According to PBEsol, the (11-20) surface of SrVZnF6 (space group P312) (5.4 Å film) has an electron affinity χ of 2.83 eV.